Calculated properties

## YZn₂ (space group Imma, orthorhombic)
DFT (PBEsol) results
V/N: 19.1 Å³/atom

## BrLaO₂Pb (space group Cmcm, orthorhombic)
r²SCAN+rVV10 results
net magnetization: 0.00 μB per atom

## copper(I) iodide (space group P3̄m1, trigonal), (0001) slab
r²SCAN+rVV10 results
semilocal ionization energy: 4.81 eV
depth of the conduction band minimum below the vacuum level in semilocal DFT: 2.70 eV
lab value: CuI (F-43m): ionisation energy = 6 eV (photoemission threshold), electron affinity = 2.1 eV

## VV⁰ (side Ge) in cubic SiC at strain ε = (−0.5, +1.4, −1)%
r²SCAN hyperfine tensor results
dipolar part b of the ¹³C hyperfine tensor at C1: 22.9 MHz

## SnS doped to 10^18.75 cm⁻³ with sodium and grown at 480 °C in 10^0 bar of hydrogen with the anion chemical potential a fraction 1 of the way from the anion-poor to the anion-rich limit
Our DFT code (r²SCAN) results
remark: hydrogen from H2 or its compound with the anion, whichever gives it the lower chemical potential
log10 of the hole concentration in cm⁻³: 20.00
acceptor ionization energy: 0.00141 eV
base-10 logarithm of the compensating charge per cubic centimeter: 13
supersaturation expressed as a chemical potential difference: -0.378 eV

## Na2Be3S4 (space group P-4m2)
DFT (r2SCAN) results
theoretical density: 2.35 g/cm^3
energy relative to competing phases: 109 meV atom⁻¹
cohesive energy of the solid: 3.97 eV per atom

## orthorhombic potassium calcium fluoride (space group Pnma, orthorhombic)
r²SCAN+rVV10 results
enthalpy of formation: -3.75 eV per atom

## AgAlGeSe₄ (space group I4̄, tetragonal)
an optimally tuned hybrid with spin-orbit coupling results
calculated energy band gap: 2.93 eV
lab value: AgAlGeSe4 (phase not stated): optical gap = 2.02 eV (298 K)

## LiBeN (space group P4/nmm)
TASK results
calculated energy band gap: 5.52 eV

## CsO₆TeV (space group P3, trigonal)
r²SCAN+U results
net magnetization: 0.00 μB per atom

## LaAgSi (space group I41md)
DFT (r2SCAN) results
net magnetization: 0.00 μB per atom

## Cu(0.09% Ta) alloy with 200 nm grains separated by Σ5(100) twist boundaries
PBE segregation energy in McLean's isotherm results
in-grain solute concentration c_g: 0.055 at%

## SiF₂I₂ structure
r²SCAN-D4 results
lattice binding energy: 49.1 kJ/mol
V_m: 88.1 cm³/mol
theoretical density: 3.63 g/cm^3

## BaGaGeH (space group P3m1, trigonal)
r²SCAN+rVV10 results
V/N: 20.9 Å³/atom

## CN|Si2|Br at +2% strain with 20×10¹² holes per cm²
Quantum ESPRESSO (PBE, charged gate) results
Stark shift of the band gap: -31 meV
gate voltage: -5.97 V
capacitance equivalent thickness: 1.73 nm

## AlB₂N₃ (space group P6̄2m, hexagonal)
DD-r²SCANH results
calculated energy band gap: 5.07 eV

## GeLi₂O₆Te (space group R3, rhombohedral)
DFT (r2SCAN) results
theoretical density: 5.50 g/cm^3
cohesive energy of the solid: 4.32 eV per atom

## SbSrTh (space group I4/mmm, tetragonal)
r²SCAN+rVV10 results
V/N: 31.8 Å³/atom

## Ca3Cu2P2S (space group R-3m)
r²SCAN+rVV10 results
V/N: 19.3 Å³/atom

## AsBa₃O (space group Cmcm, orthorhombic)
r²SCAN+rVV10 results
max. atomic moment: 0.07 Bohr magnetons
magnetisation μ_0M: 0.07 T
magnitude of the spin polarisation of the Fermi-level density of states: 36 %

## AgTe₂Y (space group P2₁2₁2₁, orthorhombic)
DFT (r2SCAN) results
theoretical density: 6.24 g/cm^3
energy relative to competing phases: 13 meV atom⁻¹
cohesive energy of the solid: 3.97 eV per atom
lab value: AgTe2Y (trigonal, CuScS2 type, P3m1): density = 6.6 g/cm³ (X-ray)

## ordered Cs₀.₅Na₁.₅O (space group R3m, rhombohedral)
DFT (r2SCAN) results
net magnetization: 0.00 μB per atom

## INbO₆ (space group P2₁/c, monoclinic)
hybrid DFT (HSE06) results
calculated minimum direct band gap: 3.16 eV

## CsP₃Ru₄ (space group P4/mmm, tetragonal)
r²SCAN+rVV10 results
V/N: 19.2 Å³/atom